DFT results

With HSE06, we obtain for MgZr3 (I4/mmm) (+1.5% biaxial strain in the (001) plane, other dimensions held) (remark: doubtful: the average over energy may be far from the value at the Fermi level itself, and can even change the other way) a density of states within about 0.2 eV of the Fermi level of 0.598 states/eV per atom.